Computed values

rhombohedral TiBi2CaO6 (R3), at 16 GPa / AM05 / orientationally averaged effective hole mass (harmonic average): 0.998 m_e